First-principles data

Compound & Space group & Method & Result \\
\hline
Cu$_{3}$NbSe$_{2}$S$_{2}$ & Cmm2 & r2SCAN meta-GGA & band gap's slope at 300 K (by vibrations at a fixed lattice) -0.24 meV/K; band gap's zero point shift (by vibrations at a fixed lattice) -37 meV; band gap's shift at 300 K (by vibrations at a fixed lattice) -88 meV \\
ordered Mg$_{0.75}$Zn$_{0.25}$O & P4/mmm & r2SCAN meta-GGA & band gap's slope at 300 K (by thermal expansion) -0.21 meV/K; band gap's zero point shift (by thermal expansion) -64 meV; band gap's shift at 300 K (by thermal expansion) -98 meV \\
TeSe & P1 & r2SCAN meta-GGA & band gap's slope at 300 K (by vibrations at a fixed lattice) -0.32 meV/K; band gap's zero point shift (by vibrations at a fixed lattice) -33 meV; band gap's shift at 300 K (by vibrations at a fixed lattice) -108 meV \\
ordered Ga$_{0.25}$Al$_{0.75}$P & P$\bar{4}$3m & r2SCAN meta-GGA & band gap's slope at 300 K (by thermal expansion) 0.01 meV/K; band gap's zero point shift (by thermal expansion) 7 meV; band gap's shift at 300 K (by thermal expansion) 8 meV \\